Relaxed structures from a DFT study of F on Se's site in free-standing monolayer SnSe (puckered)

They can include metastable forms and reference structures, such as a clean host or a free molecule. Learned potentials proposed many of the starting structures, and made any amorphous part.

A slab (FSe49Sn50, net moment 1 μB), relaxed in HSE06:
100
Lattice="20.9809 0 0 0 22.5508 0 0 0 19" pbc="T T F"
Sn 0.107 22.45 7.884
Sn 20.946 4.617 8.098
Sn 0.001 17.994 8.106
Sn 4.232 18.034 8.131
Sn 4.209 0.03 8.159
Sn 8.403 0.048 8.211
Sn 12.615 0.056 8.23
Sn 16.837 0.091 8.217
Sn 16.774 4.579 8.216
Sn 0 9.096 8.199
Sn 4.222 9.057 8.217
Sn 16.745 9.087 8.216
Sn 0.005 13.55 8.175
Sn 4.236 13.552 8.194
Sn 8.415 13.573 8.24
Sn 12.565 13.571 8.24
Sn 16.753 13.557 8.205
Sn 8.414 18.108 8.223
Sn 12.606 18.122 8.236
Sn 16.795 18.073 8.185
Se 2.129 20.595 8.167
Sn 4.146 4.524 8.259
Sn 8.361 4.517 8.264
Sn 12.593 4.532 8.26
Sn 8.388 9.004 8.255
Sn 12.555 9.035 8.255
Se 18.852 16.142 8.343
Se 2.127 16.156 8.327
Se 6.298 20.714 8.337
Se 18.962 20.743 8.347
Se 6.241 2.643 8.407
Se 1.97 2.691 8.366
Se 10.489 2.656 8.429
Se 14.717 2.667 8.422
Se 18.909 2.718 8.361
Se 6.282 7.137 8.449
Se 2.11 7.217 8.388
Se 14.674 7.175 8.423
Se 18.863 7.234 8.39
Se 2.122 11.686 8.38
Se 6.339 11.682 8.417
Se 10.498 11.683 8.448
Se 14.645 11.675 8.421
Se 18.868 11.69 8.382
Se 6.331 16.189 8.401
Se 10.521 16.235 8.42
Se 14.71 16.233 8.421
Se 10.509 20.73 8.407
Se 14.743 20.751 8.398
Se 10.476 7.123 8.45
F 0.416 0.192 9.967
Se 4.063 0.34 10.805
Se -0.001 4.996 10.786
Se 0.01 13.943 10.836
Se 0.004 18.364 10.758
Se 4.156 18.486 10.794
Se 8.355 0.399 10.879
Se 12.626 0.414 10.896
Se 16.913 0.454 10.874
Sn 1.38 2.072 10.891
Se 4.133 4.885 10.915
Se 8.362 4.864 10.929
Se 12.598 4.896 10.925
Se 16.844 4.912 10.895
Se 4.207 9.444 10.882
Se 8.395 9.412 10.914
Se 12.58 9.401 10.921
Se 0.003 9.465 10.862
Se 16.775 9.453 10.884
Se 4.219 13.941 10.854
Se 16.772 13.931 10.867
Se 8.414 13.976 10.904
Se 12.591 13.983 10.902
Se 8.371 18.5 10.875
Se 12.632 18.508 10.896
Se 16.868 18.512 10.854
Sn 2.093 20.311 10.864
Sn 18.989 2.474 11.012
Sn 2.115 6.841 11.05
Sn 2.111 11.333 11.049
Sn 2.108 15.821 11.004
Sn 18.892 15.818 11.016
Sn 18.95 20.306 11.004
Sn 6.23 20.425 11.013
Sn 6.139 2.192 11.062
Sn 10.476 2.265 11.088
Sn 14.766 2.264 11.086
Sn 6.247 6.728 11.116
Sn 10.466 6.742 11.116
Sn 14.691 6.784 11.083
Sn 18.871 6.869 11.051
Sn 6.309 11.307 11.082
Sn 10.487 11.274 11.11
Sn 14.667 11.31 11.085
Sn 18.876 11.336 11.051
Sn 6.315 15.825 11.065
Sn 14.691 15.822 11.083
Sn 10.497 15.875 11.084
Sn 10.483 20.35 11.074
Sn 14.732 20.4 11.06

A slab (FSe49Sn50, charge -1), relaxed in r2SCAN+rVV10:
100
Lattice="20.8404 0 0 0 22.4615 0 0 0 19" pbc="T T F"
Se 2.189 20.482 7.719
Sn 4.268 22.422 7.681
Sn 8.379 0.044 7.892
Sn 4.128 4.544 7.93
Sn 8.342 4.54 7.94
Sn 4.158 13.505 7.927
Sn 8.373 17.946 7.879
Sn 4.186 17.97 7.865
Sn 20.794 18.008 7.897
Sn 0.234 0.019 7.967
Sn 12.556 0.034 7.998
Se 2.09 2.673 8.038
Sn 12.546 4.554 8.034
Sn 4.14 9.001 7.969
Sn 8.338 9.027 7.989
Sn 12.542 8.993 8.044
Sn 20.822 8.997 8.033
Sn 8.346 13.511 7.954
Sn 12.529 13.488 7.994
Sn 16.675 13.511 8.029
Sn 20.825 13.517 7.982
Sn 12.531 18.012 7.96
Sn 16.694 18.069 8.043
Sn 16.782 0.061 8.091
Se 6.243 2.677 8.082
Sn 20.804 4.422 8.06
Sn 16.696 8.998 8.073
Se 6.3 16.071 8.123
Se 2.058 16.15 8.131
Se 6.318 20.593 8.062
Se 10.438 2.692 8.211
Sn 16.808 4.394 8.18
Se 6.248 7.167 8.223
Se 6.247 11.649 8.19
Se 10.456 11.622 8.22
Se 2.067 11.65 8.219
Se 10.459 16.109 8.184
Se 18.727 16.131 8.229
Se 14.627 16.179 8.236
Se 10.45 20.641 8.174
Se 14.609 2.671 8.344
Se 2.057 7.135 8.251
Se 14.632 7.108 8.312
Se 18.755 7.146 8.346
Se 10.425 7.151 8.257
Se 14.604 11.627 8.292
Se 18.749 11.646 8.274
Se 14.619 20.638 8.291
Se 18.868 20.734 8.434
Se 18.846 2.481 8.638
Se 4.136 0.324 10.341
Sn 1.554 1.411 10.423
Sn 1.99 20.479 10.381
Se 8.294 0.423 10.546
Se 0.044 18.428 10.542
Se 4.158 18.385 10.509
Se 8.324 18.37 10.533
Se 4.149 4.842 10.6
Se 8.29 4.873 10.612
Se 4.172 9.42 10.622
Se 8.328 9.428 10.644
Se 0.015 13.928 10.635
Se 4.158 13.936 10.576
Se 8.336 13.89 10.606
Se 12.519 13.914 10.646
Se 12.46 18.366 10.62
Se 12.45 0.41 10.662
Sn 6.136 2.265 10.729
Se 0.048 4.869 10.714
Se 12.482 4.919 10.698
Se 0.018 9.419 10.691
Se 12.501 9.386 10.701
Se 16.68 9.412 10.732
Se 16.683 13.926 10.689
Se 16.673 18.396 10.708
Sn 6.207 20.226 10.742
Se 16.525 0.359 10.77
Se 16.692 4.897 10.807
Sn 2.088 15.838 10.809
Sn 6.222 15.819 10.797
Sn 10.382 20.24 10.834
Sn 10.354 2.279 10.868
Sn 2.085 6.712 10.919
Sn 6.179 6.717 10.882
Sn 10.372 6.755 10.913
Sn 2.099 11.287 10.886
Sn 6.244 11.295 10.859
Sn 10.411 11.285 10.887
Sn 18.773 11.276 10.939
Sn 10.414 15.755 10.856
Sn 14.602 15.8 10.903
Sn 18.777 15.796 10.89
Sn 14.567 20.216 10.946
Sn 14.502 2.266 10.998
Sn 18.835 6.717 11.008
Sn 14.608 6.761 10.976
Sn 14.585 11.256 10.955
Sn 18.814 20.303 11.058
F 19.775 0.3 11.183
Sn 18.656 2.029 11.319

A slab (FSe49Sn50, charge -1), relaxed in r2SCAN+rVV10:
100
Lattice="20.8404 0 0 0 22.4615 0 0 0 19" pbc="T T F"
Sn 20.835 4.56 7.904
Sn 4.184 4.542 8.065
Sn 8.316 4.49 8.14
Sn 12.509 4.493 8.14
Sn 16.644 4.546 8.067
Sn 4.197 9.044 8.088
Sn 8.364 9.029 8.116
Sn 12.46 9.033 8.117
Sn 16.632 9.046 8.089
Sn 20.836 9.058 8.062
Sn 4.179 13.539 8.114
Sn 8.332 13.548 8.147
Sn 12.493 13.545 8.145
Sn 16.65 13.54 8.113
Sn 20.835 13.549 8.113
Sn 20.837 18.016 8.139
Sn 4.124 22.448 8.13
Sn 16.701 22.445 8.124
Sn 8.313 0.036 8.175
Sn 12.516 0.033 8.174
Se 2.079 2.716 8.21
Se 18.747 2.717 8.217
Sn 4.148 18.044 8.178
Sn 8.327 18.034 8.185
Sn 12.498 18.03 8.181
Sn 16.68 18.036 8.169
Se 2.086 7.188 8.289
Se 18.743 7.188 8.288
Se 2.09 11.671 8.336
Se 18.74 11.672 8.335
Se 6.223 2.64 8.378
Se 10.414 2.634 8.396
Se 14.605 2.644 8.377
Se 10.414 7.13 8.386
Se 6.273 7.175 8.355
Se 14.552 7.179 8.35
Se 6.255 11.655 8.363
Se 10.409 11.669 8.371
Se 14.573 11.653 8.36
Se 2.086 16.131 8.376
Se 14.563 16.148 8.379
Se 18.746 16.13 8.37
Se 6.256 16.156 8.387
Se 10.412 16.153 8.42
Se 2.076 20.607 8.437
Se 6.241 20.613 8.409
Se 10.415 20.646 8.424
Se 14.587 20.61 8.408
Se 18.742 20.601 8.43
Sn 20.833 0.126 8.653
Se 20.837 4.921 10.587
Se 4.144 4.914 10.728
Se 16.679 4.922 10.73
Se 20.834 9.425 10.724
F 20.814 21.598 10.66
Se 4 0.437 10.759
Se 8.292 0.428 10.829
Se 12.541 0.429 10.828
Se 16.83 0.441 10.753
Sn 1.667 2.279 10.821
Sn 19.145 2.274 10.83
Se 8.32 4.89 10.795
Se 12.508 4.892 10.795
Se 4.154 9.398 10.754
Se 8.338 9.414 10.775
Se 12.488 9.417 10.776
Se 16.675 9.397 10.755
Se 4.171 13.891 10.777
Se 8.324 13.89 10.81
Se 12.5 13.886 10.807
Se 16.658 13.893 10.775
Se 20.835 13.884 10.777
Se 4.172 18.32 10.839
Se 16.651 18.306 10.829
Se 20.833 18.282 10.808
Se 8.319 18.413 10.849
Se 12.507 18.409 10.846
Sn 2.098 6.79 10.942
Sn 18.732 6.793 10.941
Sn 6.1 2.243 11.04
Sn 14.727 2.248 11.039
Sn 10.412 6.743 11.047
Sn 6.234 6.761 11.017
Sn 14.591 6.768 11.013
Sn 2.078 11.285 10.996
Sn 6.256 11.269 11.023
Sn 10.412 11.296 11.036
Sn 14.572 11.27 11.019
Sn 18.751 11.286 10.994
Sn 2.082 15.766 11.04
Sn 6.22 15.798 11.049
Sn 14.612 15.802 11.043
Sn 18.748 15.768 11.035
Sn 10.416 2.265 11.062
Sn 10.417 15.738 11.073
Sn 14.644 20.239 11.07
Sn 2.001 20.256 11.096
Sn 6.188 20.255 11.072
Sn 10.413 20.276 11.087
Sn 18.838 20.262 11.091

A slab (FSe49Sn50, charge -1), relaxed in HSE06:
100
Lattice="20.9809 0 0 0 22.5508 0 0 0 19" pbc="T T F"
Se 2.2 20.575 7.686
Sn 4.295 22.512 7.719
Sn 8.43 0.037 7.903
Sn 8.388 4.547 7.95
Sn 4.184 13.55 7.912
Sn 8.396 13.559 7.928
Sn 4.22 18.031 7.86
Sn 8.431 18.011 7.87
Sn 20.942 18.074 7.882
Sn 0.261 0.016 7.994
Sn 12.635 0.031 8.001
Se 6.275 2.674 8.045
Sn 4.139 4.537 7.953
Sn 12.623 4.564 8.03
Sn 4.163 9.026 7.966
Sn 8.383 9.049 7.967
Sn 12.608 9.03 8.011
Sn 16.805 9.023 8.05
Sn 20.963 9.018 8.024
Sn 12.61 13.535 7.963
Sn 16.789 13.555 8
Sn 20.967 13.563 7.965
Se 6.342 16.13 8.037
Sn 12.618 18.082 7.954
Sn 16.81 18.141 8.038
Se 6.359 20.665 8.009
Sn 16.888 0.067 8.104
Se 2.09 2.653 8.053
Se 10.501 2.691 8.149
Sn 20.937 4.425 8.087
Se 2.078 11.686 8.138
Se 6.284 11.687 8.106
Se 10.523 11.668 8.124
Se 2.072 16.207 8.057
Se 10.534 16.165 8.095
Se 18.854 16.195 8.144
Se 10.517 20.717 8.112
Sn 16.902 4.426 8.169
Se 14.71 7.146 8.227
Se 2.069 7.151 8.2
Se 6.283 7.181 8.154
Se 10.484 7.167 8.175
Se 14.702 11.663 8.19
Se 18.875 11.682 8.185
Se 14.731 16.245 8.161
Se 14.715 20.717 8.223
Se 14.7 2.675 8.279
Se 18.881 7.16 8.274
Se 18.986 20.809 8.355
Se 18.937 2.515 8.619
Sn 2.006 20.558 10.346
Se 4.182 0.288 10.384
Sn 1.61 1.421 10.463
Se 4.215 18.409 10.505
Se 8.392 18.415 10.526
Se 0.042 18.49 10.527
Se 8.352 0.415 10.559
Se 4.187 4.876 10.614
Se 8.345 4.888 10.617
Se 4.199 9.456 10.616
Se 8.381 9.467 10.618
Se 8.393 13.936 10.578
Se 0.011 13.973 10.617
Se 4.184 13.981 10.561
Se 12.604 13.954 10.615
Se 12.547 18.425 10.615
Se 12.531 0.4 10.665
Sn 6.19 2.258 10.69
Se 0.035 4.897 10.73
Se 12.556 4.941 10.69
Se 12.572 9.434 10.665
Se 16.786 9.448 10.705
Se 0.012 9.454 10.679
Se 16.795 13.969 10.659
Sn 2.103 15.887 10.733
Sn 6.255 15.882 10.714
Se 16.788 18.463 10.708
Sn 6.256 20.272 10.685
Se 16.627 0.354 10.781
Sn 10.425 2.285 10.805
Se 16.768 4.956 10.79
Sn 6.227 6.753 10.816
Sn 10.44 6.783 10.833
Sn 2.109 11.328 10.805
Sn 6.287 11.34 10.775
Sn 10.471 11.338 10.793
Sn 10.482 15.804 10.765
Sn 14.697 15.841 10.821
Sn 18.902 15.849 10.804
Sn 10.457 20.302 10.768
Sn 14.594 2.268 10.931
Sn 2.095 6.742 10.869
Sn 14.681 6.815 10.893
Sn 18.943 6.758 10.94
Sn 14.675 11.302 10.854
Sn 18.893 11.319 10.851
Sn 14.661 20.297 10.875
Sn 18.932 20.349 10.97
F 19.926 0.461 11.267
Sn 18.717 2.107 11.314

A slab (FSe49Sn50, charge -1), relaxed in HSE06:
100
Lattice="20.9809 0 0 0 22.5508 0 0 0 19" pbc="T T F"
Sn 0 4.556 7.95
Sn 4.221 4.543 8.084
Sn 16.76 4.543 8.086
Sn 0 9.078 8.076
Sn 4.232 9.067 8.102
Sn 8.429 9.056 8.123
Sn 12.553 9.057 8.124
Sn 16.749 9.068 8.103
Sn 0 13.59 8.125
Sn 4.211 13.58 8.124
Sn 16.77 13.582 8.125
Sn 8.376 0.017 8.196
Sn 12.605 0.016 8.196
Se 2.104 2.71 8.193
Se 18.876 2.711 8.195
Sn 8.382 4.494 8.161
Sn 12.601 4.494 8.161
Se 2.102 7.198 8.237
Se 18.877 7.199 8.237
Sn 8.396 13.589 8.154
Sn 12.585 13.591 8.154
Sn 0.001 18.077 8.164
Sn 4.185 18.1 8.186
Sn 8.39 18.091 8.197
Sn 12.591 18.089 8.196
Sn 16.796 18.1 8.185
Sn 4.163 22.536 8.167
Sn 16.819 22.531 8.167
Se 6.276 2.637 8.342
Se 14.706 2.636 8.342
Se 10.491 7.148 8.333
Se 6.326 7.195 8.298
Se 14.655 7.196 8.299
Se 2.108 11.704 8.279
Se 6.299 11.684 8.301
Se 10.49 11.709 8.312
Se 14.682 11.686 8.301
Se 18.873 11.705 8.28
Se 2.104 16.184 8.315
Se 6.305 16.205 8.331
Se 14.673 16.202 8.329
Se 18.879 16.185 8.315
Se 10.491 2.628 8.352
Se 10.489 16.195 8.361
Se 2.104 20.683 8.393
Se 6.294 20.675 8.358
Se 10.49 20.709 8.377
Se 14.686 20.673 8.357
Se 18.873 20.674 8.388
Sn -0.001 0.103 8.655
Se -0.002 4.922 10.637
F 20.968 21.693 10.638
Se 4.189 4.941 10.742
Se 16.792 4.942 10.744
Se 0 9.451 10.737
Se 4.052 0.413 10.795
Se 16.931 0.411 10.794
Sn 1.677 2.327 10.808
Sn 19.308 2.334 10.81
Se 8.388 4.904 10.812
Se 12.594 4.903 10.813
Se 4.184 9.417 10.768
Se 8.401 9.445 10.78
Se 12.581 9.447 10.781
Se 16.796 9.419 10.768
Se 0.001 13.925 10.788
Se 4.205 13.93 10.786
Se 8.387 13.926 10.816
Se 12.591 13.925 10.816
Se 16.778 13.933 10.786
Se 0.002 18.341 10.831
Se 4.211 18.375 10.847
Se 16.767 18.369 10.846
Se 8.356 0.41 10.85
Se 12.626 0.409 10.85
Sn 2.14 6.824 10.889
Sn 18.843 6.824 10.889
Sn 2.096 11.32 10.938
Sn 18.884 11.321 10.938
Se 8.383 18.46 10.86
Se 12.597 18.459 10.859
Sn 6.152 2.227 11.004
Sn 14.831 2.224 11.003
Sn 10.491 2.258 11.017
Sn 6.293 6.788 10.962
Sn 10.491 6.764 10.995
Sn 14.687 6.789 10.963
Sn 6.306 11.305 10.959
Sn 10.491 11.334 10.976
Sn 14.675 11.308 10.959
Sn 2.103 15.816 10.978
Sn 6.272 15.841 10.992
Sn 10.491 15.792 11.013
Sn 14.711 15.845 10.99
Sn 18.879 15.818 10.977
Sn 2.04 20.311 11.05
Sn 6.238 20.323 11.02
Sn 10.491 20.33 11.039
Sn 14.746 20.318 11.019
Sn 18.95 20.316 11.047

A slab (FSe49Sn50, charge -2, net moment 1 μB), relaxed in r2SCAN+rVV10:
100
Lattice="20.8404 0 0 0 22.4615 0 0 0 19" pbc="T T F"
Sn 0.007 4.614 7.89
Sn 4.184 4.58 7.995
Sn 16.653 4.587 7.993
Sn 8.323 0.022 8.111
Sn 12.524 0.018 8.109
Se 18.74 2.791 8.14
Sn 8.318 4.502 8.058
Sn 12.537 4.49 8.056
Sn -0.001 9.078 8.064
Sn 4.197 9.065 8.075
Sn 8.368 9.073 8.079
Sn 12.478 9.081 8.081
Sn 16.641 9.086 8.074
Sn 0.004 13.569 8.148
Sn 4.183 13.562 8.144
Sn 16.657 13.583 8.139
Sn 16.758 22.34 8.102
Sn 4.095 22.386 8.119
Se 2.093 2.767 8.16
Sn 8.328 13.545 8.151
Sn 12.507 13.588 8.154
Sn 12.507 17.947 8.159
Sn 0.015 18.036 8.196
Sn 8.31 17.988 8.171
Sn 4.099 18.106 8.21
Sn 16.755 18.102 8.177
Se 10.425 2.646 8.309
Se 14.619 2.639 8.279
Se 6.237 2.654 8.29
Se 2.088 7.212 8.274
Se 6.274 7.202 8.299
Se 10.431 7.175 8.302
Se 14.564 7.221 8.307
Se 18.741 7.223 8.267
Se 2.09 11.689 8.354
Se 6.244 11.66 8.366
Se 10.397 11.663 8.362
Se 14.588 11.693 8.358
Se 18.754 11.698 8.351
Se 2.103 16.131 8.419
Se 6.252 16.139 8.415
Se 10.397 16.11 8.427
Se 14.524 16.066 8.401
Se 18.764 16.137 8.404
Se 18.662 20.374 8.445
Se 6.26 20.593 8.376
Se 10.42 20.637 8.37
Se 14.577 20.582 8.367
Se 2.112 20.501 8.464
Sn 0.037 0.344 8.915
Se 20.833 4.907 10.569
Se 4.112 0.42 10.737
Se 16.764 0.404 10.72
Sn 19.051 2.168 10.745
Se 4.167 4.914 10.654
Se 8.338 4.912 10.708
Se 12.519 4.903 10.706
Se 16.67 4.922 10.658
Se 4.159 9.393 10.741
Se 8.337 9.389 10.74
Se 12.499 9.424 10.742
Se 16.67 9.417 10.738
Se 20.837 9.421 10.728
F 20.732 21.472 10.743
Se 8.319 0.445 10.757
Se 12.533 0.439 10.755
Sn 1.79 2.131 10.776
Se 12.458 13.827 10.823
Se 0.004 13.889 10.814
Se 4.185 13.877 10.808
Se 8.325 13.855 10.819
Se 16.663 13.893 10.804
Se 16.566 18.221 10.85
Se 8.338 18.408 10.826
Se 12.482 18.388 10.815
Sn 14.704 2.257 10.942
Sn 2.083 6.739 10.921
Sn 18.759 6.751 10.914
Se 0.014 18.247 10.878
Se 4.206 18.318 10.883
Sn 6.157 2.279 10.956
Sn 10.429 2.29 10.974
Sn 6.235 6.771 10.955
Sn 10.427 6.771 10.954
Sn 14.606 6.773 10.959
Sn 6.269 11.246 11.018
Sn 2.087 11.269 11.004
Sn 10.422 11.31 11.016
Sn 14.571 11.286 11.011
Sn 18.751 11.28 11.002
Sn 14.613 20.205 11.032
Sn 6.219 20.257 11.045
Sn 10.416 20.275 11.029
Sn 10.41 15.695 11.081
Sn 2.1 15.755 11.074
Sn 6.233 15.786 11.062
Sn 14.606 15.807 11.051
Sn 18.748 15.766 11.061
Sn 2.013 20.236 11.11
Sn 18.832 20.209 11.1

A slab (FSe49Sn50, charge -2, net moment 1 μB), relaxed in r2SCAN+rVV10:
100
Lattice="20.8404 0 0 0 22.4615 0 0 0 19" pbc="T T F"
Sn 0.028 4.575 7.839
Sn 16.639 4.605 7.809
Se 18.702 2.816 7.928
Sn 4.144 4.538 7.901
Sn 8.308 4.496 7.901
Sn 12.534 4.476 7.876
Sn 4.182 9.056 7.937
Sn 8.348 9.07 7.905
Sn 12.478 9.101 7.911
Sn 16.651 9.098 7.915
Sn 20.838 9.074 7.942
Sn 8.31 0.014 8.012
Sn 12.536 0.007 7.997
Sn 8.314 13.548 8.011
Sn 4.169 13.576 8.05
Sn 12.504 13.605 8.006
Sn 16.665 13.61 8.04
Sn 12.506 17.938 8.047
Se 14.61 2.629 8.128
Se 6.258 7.197 8.137
Se 10.43 7.195 8.111
Se 18.739 7.225 8.127
Se 14.561 7.252 8.13
Sn 0.006 13.586 8.07
Sn 8.297 18.003 8.072
Sn 16.788 18.121 8.119
Sn 16.808 22.301 8.052
Sn 4.054 22.383 8.104
Se 6.241 2.645 8.188
Se 10.422 2.638 8.159
Se 2.089 2.716 8.202
Se 2.082 7.211 8.159
Se 6.23 11.676 8.238
Se 10.374 11.672 8.196
Se 14.589 11.721 8.213
Se 18.76 11.718 8.245
Sn 0.018 18.065 8.202
Sn 4.068 18.133 8.175
Se 2.084 11.699 8.253
Se 10.381 16.121 8.311
Se 14.512 16.053 8.298
Se 6.217 16.172 8.328
Se 6.24 20.591 8.325
Se 10.415 20.631 8.264
Se 14.593 20.571 8.282
Se 2.099 16.145 8.402
Se 18.78 16.142 8.369
Se 18.685 20.338 8.529
Se 2.034 20.538 8.524
Sn 0.116 0.397 9.44
Sn 18.851 2.184 10.542
Se 4.177 4.932 10.545
Se 8.351 4.94 10.542
Se 12.517 4.929 10.519
Se 16.667 4.921 10.482
Se 20.811 4.925 10.506
Se 12.521 0.45 10.638
Se 4.165 9.387 10.606
Se 8.336 9.375 10.568
Se 12.49 9.426 10.576
Se 16.654 9.425 10.581
Se 20.829 9.408 10.61
Se 4.247 0.422 10.721
Se 16.681 0.431 10.654
Se 8.348 0.459 10.654
Se 12.43 13.797 10.677
Se 0.005 13.87 10.747
Se 4.194 13.854 10.723
Se 8.314 13.85 10.684
Se 16.651 13.879 10.713
Se 8.353 18.398 10.731
Se 12.464 18.378 10.707
Sn 10.441 2.319 10.832
Sn 14.641 2.313 10.802
Sn 2.069 6.738 10.813
Sn 6.239 6.795 10.799
Sn 10.431 6.806 10.766
Sn 14.611 6.786 10.779
Sn 18.754 6.761 10.781
Sn 10.418 11.306 10.849
Se 16.508 18.159 10.785
Sn 2.032 2.095 10.881
Sn 6.242 2.331 10.865
Sn 2.085 11.248 10.897
Sn 6.269 11.226 10.886
Sn 14.564 11.291 10.862
Sn 18.741 11.266 10.888
Sn 14.587 15.789 10.949
Se 0.025 18.244 10.9
Se 4.212 18.333 10.851
Sn 14.587 20.172 10.945
Sn 10.42 20.281 10.923
Sn 2.106 15.716 11.042
Sn 10.407 15.676 10.962
Sn 18.743 15.735 11.013
Sn 6.245 15.757 10.967
Sn 6.263 20.248 10.992
F 20.617 21.472 11.113
Sn 18.788 20.123 11.191
Sn 2.07 20.191 11.167

A slab (FSe49Sn50, charge -2, net moment 1 μB), relaxed in HSE06:
100
Lattice="20.9809 0 0 0 22.5508 0 0 0 19" pbc="T T F"
Sn 8.373 9.066 7.423
Sn 8.441 0.011 7.531
Sn 0.02 4.434 7.534
Sn 4.115 4.413 7.523
Sn 8.395 4.526 7.48
Sn 12.643 4.524 7.493
Sn 16.8 4.557 7.489
Sn 0.012 9.035 7.496
Sn 4.186 9.035 7.452
Sn 16.811 9.038 7.486
Sn 12.569 9.115 7.467
Sn 12.587 13.475 7.46
Sn 4.16 13.65 7.492
Sn 8.322 13.656 7.474
Sn 8.447 17.95 7.497
Sn 4.063 18.224 7.515
Sn 4.23 22.447 7.519
Sn 12.659 0.024 7.61
Se 6.264 7.15 7.605
Se 10.47 7.213 7.609
Se 14.705 7.218 7.635
Se 10.521 11.597 7.577
Se 6.225 11.765 7.61
Sn 0.001 13.634 7.561
Sn 16.805 13.588 7.567
Se 6.458 16.039 7.635
Sn 12.634 18.032 7.569
Se 2.301 20.45 7.604
Se 6.307 2.644 7.672
Se 10.525 2.669 7.696
Se 18.844 2.7 7.672
Se 2.102 7.171 7.658
Se 18.927 7.152 7.684
Se 2.083 11.738 7.667
Se 14.758 11.652 7.666
Se 18.911 11.724 7.7
Se 10.574 16.12 7.694
Se 14.704 16.18 7.709
Sn 16.827 18.151 7.723
Sn 20.871 18.25 7.749
Se 6.391 20.658 7.717
Se 10.542 20.716 7.734
Se 14.706 2.664 7.773
Se 18.876 16.231 7.838
Se 1.987 16.329 7.778
Sn 16.934 22.445 7.789
Se 2.061 2.518 7.853
Se 14.714 20.669 7.866
Se 18.893 20.675 8.485
Sn 20.89 0.15 9.751
Se 8.39 4.951 10.125
Se 12.571 5.007 10.13
Se 16.789 4.957 10.144
Se 4.197 9.442 10.103
Se 12.608 9.402 10.13
Se 16.833 9.415 10.147
Se 8.334 9.452 10.068
Se 8.45 13.808 10.146
Se 12.583 13.777 10.116
Se 4.179 13.996 10.149
Se 4.315 0.342 10.19
Se 8.438 0.439 10.183
Se 0.033 4.907 10.18
Se 4.19 4.894 10.158
Se 0.031 9.441 10.153
Sn 10.457 11.378 10.237
Se 0.02 13.945 10.229
Se 16.795 13.916 10.238
Se 4.355 18.288 10.177
Se 8.477 18.368 10.16
Se 12.555 18.408 10.241
Se 12.598 0.442 10.257
Sn 6.328 2.278 10.333
Sn 18.927 2.283 10.332
Sn 2.109 6.772 10.321
Sn 6.269 6.803 10.267
Sn 18.907 6.768 10.346
Sn 10.481 6.862 10.271
Sn 14.697 6.866 10.294
Sn 2.117 11.323 10.316
Sn 6.284 11.344 10.266
Sn 14.683 11.261 10.325
Sn 18.91 11.3 10.348
Sn 10.509 15.643 10.348
Sn 6.241 15.917 10.29
Sn 1.989 20.555 10.257
Se 16.749 0.501 10.384
Sn 10.515 2.316 10.362
Sn 14.698 2.35 10.446
Sn 14.693 15.796 10.371
Sn 2.101 15.881 10.415
Se 16.578 18.187 10.371
Se 0.027 18.475 10.439
Sn 6.345 20.189 10.371
Sn 10.495 20.298 10.381
Sn 2.176 2.099 10.491
Sn 18.886 15.788 10.471
Sn 14.655 20.218 10.509
Sn 18.795 20.067 11.103
F 20.209 21.82 11.577

A slab (FSe49Sn50, charge -2, net moment 1 μB), relaxed in HSE06:
100
Lattice="20.9809 0 0 0 22.5508 0 0 0 19" pbc="T T F"
Sn 8.372 9.068 7.423
Sn 8.439 0.014 7.535
Sn 0.018 4.438 7.539
Sn 4.119 4.422 7.523
Sn 8.394 4.526 7.483
Sn 12.644 4.524 7.498
Sn 16.802 4.553 7.498
Sn 0.011 9.035 7.497
Sn 4.185 9.038 7.453
Sn 16.81 9.037 7.487
Sn 12.568 9.114 7.466
Sn 12.587 13.48 7.459
Sn 4.158 13.653 7.494
Sn 8.319 13.66 7.478
Sn 8.446 17.955 7.498
Sn 4.061 18.226 7.514
Sn 4.23 22.446 7.516
Sn 12.659 0.026 7.616
Se 6.265 7.156 7.606
Se 10.468 7.215 7.611
Se 14.703 7.218 7.635
Se 10.52 11.604 7.576
Se 6.224 11.769 7.611
Sn -0.001 13.637 7.562
Sn 16.804 13.591 7.567
Se 6.46 16.039 7.635
Sn 12.632 18.04 7.573
Se 2.3 20.449 7.602
Se 6.307 2.644 7.675
Se 10.524 2.67 7.699
Se 18.848 2.696 7.692
Se 2.101 7.175 7.66
Se 18.924 7.153 7.687
Se 2.081 11.741 7.667
Se 14.755 11.656 7.663
Se 18.908 11.728 7.699
Se 10.574 16.124 7.695
Se 14.704 16.186 7.71
Sn 16.827 18.156 7.731
Sn 20.869 18.251 7.748
Se 6.389 20.659 7.718
Se 10.54 20.717 7.738
Se 2.066 2.529 7.849
Se 14.705 2.664 7.78
Se 18.873 16.232 7.839
Se 1.985 16.331 7.776
Sn 16.934 22.45 7.791
Se 14.712 20.671 7.874
Se 18.889 20.675 8.481
Sn 20.887 0.159 9.752
Se 8.39 4.954 10.127
Se 12.57 5.01 10.134
Se 4.197 9.448 10.104
Se 12.605 9.407 10.129
Se 16.83 9.418 10.147
Se 8.335 9.458 10.068
Se 8.451 13.811 10.15
Se 12.584 13.784 10.116
Se 4.311 0.342 10.187
Se 8.436 0.439 10.187
Se 0.032 4.91 10.185
Se 4.191 4.901 10.158
Se 16.785 4.962 10.15
Se 0.028 9.445 10.153
Sn 10.457 11.378 10.236
Se 0.017 13.947 10.229
Se 16.792 13.918 10.238
Se 4.177 13.998 10.15
Se 4.355 18.286 10.177
Se 8.475 18.369 10.161
Se 12.554 18.408 10.245
Se 12.597 0.442 10.263
Sn 6.325 2.277 10.335
Sn 2.108 6.774 10.323
Sn 6.269 6.807 10.269
Sn 10.48 6.863 10.274
Sn 14.695 6.869 10.296
Sn 2.114 11.326 10.316
Sn 6.282 11.348 10.267
Sn 14.682 11.264 10.322
Sn 18.907 11.303 10.347
Sn 10.508 15.65 10.348
Sn 6.238 15.921 10.29
Sn 1.986 20.558 10.255
Se 16.748 0.495 10.388
Sn 10.514 2.317 10.366
Sn 18.921 2.285 10.354
Sn 18.906 6.769 10.351
Sn 14.691 15.796 10.371
Sn 2.098 15.885 10.414
Se 16.578 18.188 10.38
Se 0.024 18.477 10.439
Sn 6.343 20.19 10.373
Sn 10.493 20.3 10.385
Sn 2.172 2.1 10.486
Sn 14.7 2.346 10.454
Sn 18.884 15.791 10.472
Sn 14.654 20.221 10.516
Sn 18.793 20.071 11.1
F 20.226 21.811 11.577
